Simulation summary

* tetragonal CaMg8Cu4 [I4/mmm]: DFT-r2SCAN unscreened Drude plasma energy 5.29 eV, lowest plasmon energy ħω_pl 11.31 eV, Q_LSP (−ε′/ε″) at 633 nm 1.6, total solar absorptance of an opaque surface 19 %, luminous transmittance T_lum for a 10 nm thin film 34 %, spectral width of the hyperbolic regime 0.00 eV
* Rb2Mg5Pb3 [I4/mmm]: DFT-r2SCAN unscreened Drude plasma energy 2.01 eV, lowest of the three principal unscreened plasma energies 0.50 eV, lowest plasmon energy ħω_pl 9.58 eV, total solar absorptance of an opaque surface 49 %, luminous transmittance T_lum for a 10 nm thin film 16 %, spectral width of the hyperbolic regime 0.18 eV
* tetragonal Ca2MgSn [P4/mmm]: DFT-r2SCAN unscreened Drude plasma energy 3.84 eV, lowest of the three principal unscreened plasma energies 2.84 eV, lowest plasmon energy ħω_pl 11.05 eV, interband absorption edge 0.43 eV, Q_LSP (−ε′/ε″) at 633 nm 0.06, total solar absorptance of an opaque surface 42 %
* tetragonal YIr4Sn6 [I-42m]: DFT-r2SCAN unscreened Drude plasma energy 2.83 eV, lowest of the three principal unscreened plasma energies 1.96 eV, lowest plasmon energy ħω_pl 16.90 eV, total solar absorptance of an opaque surface 56 %, luminous transmittance T_lum for a 10 nm thin film 28 %, spectral width of the hyperbolic regime 0.05 eV
* orthorhombic Ta7Nb5 [Immm]: DFT-r2SCAN unscreened Drude plasma energy 7.95 eV, lowest of the three principal unscreened plasma energies 7.63 eV, lowest plasmon energy ħω_pl 13.88 eV, Q_LSP (−ε′/ε″) at 633 nm 0.34, total solar absorptance of an opaque surface 32 %, luminous transmittance T_lum for a 10 nm thin film 36 %
* Mn5SiC [Cmcm]: DFT-r2SCAN unscreened Drude plasma energy 1.86 eV, lowest of the three principal unscreened plasma energies 1.54 eV, total solar absorptance of an opaque surface 45 %, luminous transmittance T_lum for a 10 nm thin film 22 %, mean imaginary part of the interband dielectric function from 800 to 2500 nm 37
* tetragonal TiNbRhIr [I-4m2]: DFT-r2SCAN unscreened Drude plasma energy 5.40 eV, lowest of the three principal unscreened plasma energies 5.12 eV, lowest plasmon energy ħω_pl 12.60 eV, total solar absorptance of an opaque surface 39 %, luminous transmittance T_lum for a 10 nm thin film 13 %, spectral width of the hyperbolic regime 0.00 eV
* rhombohedral Ca4Pt2AgAu [R-3m]: DFT-r2SCAN unscreened Drude plasma energy 5.30 eV, lowest plasmon energy ħω_pl 5.67 eV, Q_LSP (−ε′/ε″) at 633 nm 0.50, total solar absorptance of an opaque surface 37 %, luminous transmittance T_lum for a 10 nm thin film 38 %, spectral width of the hyperbolic regime 0.00 eV
* orthorhombic SrIrPdAl5 [Imm2]: DFT-r2SCAN unscreened Drude plasma energy 4.77 eV, lowest of the three principal unscreened plasma energies 3.83 eV, lowest plasmon energy ħω_pl 14.91 eV, Q_LSP (−ε′/ε″) at 633 nm 0.69, total solar absorptance of an opaque surface 37 %, luminous transmittance T_lum for a 10 nm thin film 35 %
* trigonal Ni2In3 [P-3m1]: DFT-r2SCAN unscreened Drude plasma energy 5.18 eV, lowest of the three principal unscreened plasma energies 4.35 eV, lowest plasmon energy ħω_pl 12.52 eV, total solar absorptance of an opaque surface 45 %, luminous transmittance T_lum for a 10 nm thin film 25 %, spectral width of the hyperbolic regime 0.00 eV
* monoclinic Au8Zn3 [C2/m]: DFT-r2SCAN unscreened Drude plasma energy 7.44 eV, lowest of the three principal unscreened plasma energies 7.11 eV, Q_LSP (−ε′/ε″) at 633 nm 2.4, total solar absorptance of an opaque surface 21 %, luminous transmittance T_lum for a 10 nm thin film 41 %, spectral width of the hyperbolic regime 0.00 eV
* YbNi2B2C [I4/mmm]: DFT-r2SCAN unscreened Drude plasma energy 3.14 eV, lowest of the three principal unscreened plasma energies 3.07 eV, lowest plasmon energy ħω_pl 18.93 eV, Q_LSP (−ε′/ε″) at 633 nm 0.11, total solar absorptance of an opaque surface 42 %, luminous transmittance T_lum for a 10 nm thin film 26 %
* tetragonal ScRh2Si [I4/mmm]: DFT-r2SCAN unscreened Drude plasma energy 4.91 eV, lowest of the three principal unscreened plasma energies 2.18 eV, lowest plasmon energy ħω_pl 15.91 eV, total solar absorptance of an opaque surface 47 %, luminous transmittance T_lum for a 10 nm thin film 28 %, spectral width of the hyperbolic regime 0.78 eV
* Sr2Zn7In [P-4m2]: DFT-r2SCAN unscreened Drude plasma energy 5.66 eV, lowest of the three principal unscreened plasma energies 4.76 eV, lowest plasmon energy ħω_pl 10.80 eV, Q_LSP (−ε′/ε″) at 633 nm 0.63, total solar absorptance of an opaque surface 29 %, luminous transmittance T_lum for a 10 nm thin film 28 %
* tetragonal La2Cu3GaGe4 [P-4m2]: DFT-r2SCAN unscreened Drude plasma energy 3.19 eV, lowest of the three principal unscreened plasma energies 1.65 eV, lowest plasmon energy ħω_pl 14.49 eV, total solar absorptance of an opaque surface 41 %, luminous transmittance T_lum for a 10 nm thin film 20 %, spectral width of the hyperbolic regime 0.00 eV
* L12 TaRh3 [Pm-3m]: DFT-r2SCAN unscreened Drude plasma energy 5.64 eV, lowest plasmon energy ħω_pl 10.10 eV, total solar absorptance of an opaque surface 40 %, luminous transmittance T_lum for a 10 nm thin film 10 %, mean imaginary part of the interband dielectric function from 800 to 2500 nm 29